Computed values

At the DFT (r2SCAN) level, a Zn atom (bonded to 4 O; 3.71 Å from the defect) at interstitial H (charge -1; as H on metal; nearest metals Zn at 1.5 Å, Zn at 1.8 Å, Zn at 1.9 Å, Zn at 2.9 Å and Zn at 3.4 Å) in amorphous mixed oxide of indium, gallium and zinc in the atomic proportions 2:1:3 (remark: not checked against measurements; a learned potential made the glass; usually not the lowest form at this charge; includes a lasting rearrangement of the glass; without the cell's charged background, about 0.2 eV higher per unit of positive charge; with the core hole its sign may differ) shows an initial-state Zn 1s binding-energy shift (relative to its element's mean in the defect-free film) of -0.24 eV and an initial-state Zn 1s binding-energy shift (relative to the same atom without the defect) of 0.10 eV. At the DFT (r2SCAN) level, a Zn atom (bonded to 4 O; 3.64 Å from the defect) at interstitial H (charge +1; as a hydroxyl; nearest metals Zn at 2.4 Å, Zn at 2.5 Å, Zn at 2.6 Å, Zn at 2.7 Å and In at 2.7 Å) in non-crystalline In-Zn oxide of metal composition In:Zn = 1:2 (remark: not checked against measurements; a learned potential made the glass; without the cell's charged background, about 0.2 eV higher per unit of positive charge; with the core hole its sign may differ) shows an initial-state Zn 1s binding-energy shift (relative to its element's mean in the defect-free film) of -0.19 eV and an initial-state Zn 1s binding-energy shift (relative to the same atom without the defect) of 0.01 eV.